Simulation summary

r²SCAN+rVV10 gives the reaction Si-O + HF → Si-F + H-O of one molecule with one Si-O bond in vitreous Si₂N₂O (at one 1.68 Å bond picked for a low product, with the attacked Si bonded to 3 O and 1 N, and the leaving O to 2 Si at an angle of 89° to the bond, in the product) (remark: a learned potential made the glass; other bonds change too; the molecule splits at another bond first) a distance from the attacked Si to the leaving O of 3.65 Å, a distance from the attacked Si to the molecule's F of 1.60 Å, a distance from the molecule's F to the transferred H of 4.36 Å and a distance from the leaving O to the transferred H of 0.97 Å.
CCSD(T)//ωB97X-D3(BJ) predicts that O⁺ fragment ion production via e⁻ + PdOF → PdF + O⁺ + 2e⁻ in the gas phase (remark: not checked against measurements) has a thermochemical threshold energy at 0 K of 16.39 eV.
PBE0-D3(BJ)//ωB97X-D3(BJ) gives Cl⁺ fragment ion production via e⁻ + AlClBr₂ → AlBr₂ + Cl⁺ + 2e⁻ in the gas phase (remark: not checked against measurements) a thermochemical threshold energy at 0 K of 17.72 eV.
r²SCAN+rVV10 predicts that the reaction [C2H3O2]* + Mo(C6H6)2 → [C2H3O2]Mo(C6H6)* + C6H6 at a full inhibitor layer of acetic acid (bound by AcOH + OH* → C2H3O2* + H2O; 5.4 per nm²) on OH-terminated amorphous Al₂O₃ (7.2 OH nm⁻²) (in-plane cell area 1.11 nm²) (remark: not checked against measurements; a structure isn't fully relaxed; from a constrained structure, not a true saddle; one patch of a glass that a learned potential made; the reference layer relaxed to a lower form; the slab has a lower form) has a transition-state energy (relative to the separated reactants) of 1.02 eV.
ωB97M-V//ωB97X-D3(BJ) gives loss of I⁻ from gaseous TaO₂I⁻ to give TaO₂ (remark: not checked against measurements) a dissociation energy at 0 K of 3.06 eV.
r²SCAN ΔSCF on r²SCAN+rVV10 geometries predicts that a Cl atom (in Cl3MoO; bonded to Mo, and to Cu of the surface; one of 2 alike) of the adsorbed product of the step MoOCl4 → MoOCl3* + Cl* on clean Cu(111) (adsorbed at an areal density of 1.14/nm²) (remark: not checked against measurements; may be in another magnetic state; the product may have lower forms) has a core-level Cl 2p3/2 binding-energy shift (relative to Cl bonded to Mo in gaseous MoOCl4, after adding the adsorbate-free surface's work function) of -2.68 eV, an initial-state part of the Cl 2p3/2 shift (relative to Cl bonded to Mo in gaseous MoOCl4, after adding the adsorbate-free surface's work function) of -0.48 eV and a final-state (screening) part of the Cl 2p3/2 shift (relative to Cl bonded to Mo in gaseous MoOCl4, after adding the adsorbate-free surface's work function) of -2.20 eV.
RPA@PBEsol//r²SCAN+rVV10 predicts that HF adsorbed on NH₂/NH₃-terminated GaN(0001), 3 NH₂ and 1 NH₃ per 4 top Ga atoms (undissociated, 0.95 molecules/nm²) (remark: not checked against measurements; the slab has an unscreened polarization field; at best metastable, as a reacted form is lower in r2SCAN+rVV10) has an adsorption energy (negative if bound) of -0.26 eV.
RPBE//rev-vdW-DF2 predicts that C/TiSi(210) (adatom, Si-terminated surface, b < c < a) (remark: the same calculation in rev-vdW-DF2 missed its lab check; the surface itself rearranges) has a formation energy (against CH4(g) and H2(g)) of 2.61 eV.